DFT results

LDA run on Ga2In2PSb3 (space group #166), V_In (q = 0), 32-atom simulation cell finished: N(E) within ~0.4 eV of E_F = 0.521 states/eV per atom
AM05 run on Zr3GeN (space group #63), O_N, on 1 of 6 sublattice sites finished: N(E) within ~0.4 eV of E_F = 0.468 states/eV per atom
r2SCAN run on SnCuAg2Te4 (space group #121), H_i (q = 0), 32-atom simulation cell finished: N(E) within ~0.4 eV of E_F = 0.365 states/eV per atom
PBEsol run on InPd2Yb2 (space group #127) (remark: doubtful: the average over energy may be far from the value at the Fermi level itself, and can even change the other way) finished: N(E) within ~0.4 eV of E_F = 4.967 states/eV per atom
PBEsol run on Ni13Cu3 (space group Amm2) finished: N(E) within ~0.4 eV of E_F = 1.423 states/eV per atom, spin polarization near the Fermi level = -56.11 %, max. atomic spin moment m_s = 0.606 μ_B
r²SCAN+SOC run on Cu15GaPt16 (space group #166) finished: N(E) within ~0.4 eV of E_F = 0.458 states/eV per atom
PBEsol run on CoFe4Mn (space group #156), Mn_Fe (q = 0) (next to 3 Co, 6 Fe and 3 Mn), 54-atom simulation cell finished: N(E) within ~0.4 eV of E_F = 1.344 states/eV per atom
r2SCAN run on PtIrSr2Si2 (space group #115) finished: N(E) within ~0.4 eV of E_F = 0.367 states/eV per atom
r2SCAN run on LaB2C (space group #166), Y_La (3-fold site), on 1 of 6 sublattice sites finished: N(E) within ~0.4 eV of E_F = 0.262 states/eV per atom
PBEsol run on EuLiPSe4 (space group #40) finished: N(E) within ~0.4 eV of E_F = 1.285 states/eV per atom, spin polarization near the Fermi level = 95.84 %, max. atomic spin moment m_s = 6.779 μ_B
r²SCAN+SOC run on TiAl3-type Pd3In (space group I4/mmm), Bi substituting for Pd (site 2 of 2), 1 in 24 finished: N(E) within ~0.4 eV of E_F = 0.420 states/eV per atom
PBEsol run on La4Cu3S4O4 (space group Fmm2), neutral O vacancy (site 1 of 2), 30-atom cell (remark: doubtful: it relaxed to a cell whose proportions differ from the given one's by over 8%) finished: N(E) within ~0.4 eV of E_F = 0.017 states/eV per atom
r2SCAN run on PtFe5Pd (space group #8) finished: N(E) within ~0.4 eV of E_F = 0.626 states/eV per atom, spin polarization near the Fermi level = -61.26 %, max. atomic spin moment m_s = 2.979 μ_B
HSE06 run on BiInSc4O (space group #11), Ta_Sc (site 1 of 3), on 1 of 16 sublattice sites finished: N(E) within ~0.4 eV of E_F = 0.584 states/eV per atom
r²SCAN-L run on Rh3W (space group #194), Sr_Rh, 5.56% Sr substitution finished: N(E) within ~0.4 eV of E_F = 0.785 states/eV per atom
AM05 run on AgLa2Si3 (space group #69), Lu_La (next to 4 Ag and 8 Si), on 1 of 8 sublattice sites finished: N(E) within ~0.4 eV of E_F = 0.401 states/eV per atom
HSE12 run on Cu5AgPd2 (space group #139) finished: N(E) within ~0.4 eV of E_F = 0.213 states/eV per atom
PBEsol run on TiNi2Sn (space group Fm-3m) finished: N(E) within ~0.4 eV of E_F = 0.663 states/eV per atom
LDA (VWN) run on fcc Au, Ge_Au, on 1 of 27 sublattice sites (remark: doubtful) finished: N(E) within ~0.4 eV of E_F = 0.286 states/eV per atom
r²SCAN+SOC run on AlCoTi (space group #107) finished: N(E) within ~0.4 eV of E_F = 0.892 states/eV per atom
HSEsol run on In3Y10Te3 (space group #189), Br_Te, on 1 of 6 sublattice sites finished: N(E) within ~0.4 eV of E_F = 0.565 states/eV per atom
r2SCAN run on GaAl3Cu8Y2 (space group #115) finished: N(E) within ~0.4 eV of E_F = 0.337 states/eV per atom, E_mix (ref. YCu4Al2 and YCu4Ga2, both I4/mmm) = -4.319 meV/atom
r²SCAN+D3(BJ) run on AlZnLa (space group #12) finished: N(E) within ~0.4 eV of E_F = 0.489 states/eV per atom
OFR2 run on Ti2GaN (space group P63/mmc), Sn substituting for Ti, 1 in 16 finished: N(E) within ~0.4 eV of E_F = 0.440 states/eV per atom